Computed values

crystal, symmetry, functional, DOS within ~0.2 eV of EF [states/eV per atom]
LaIr3Si2, P6/mmm, LDA, 0.319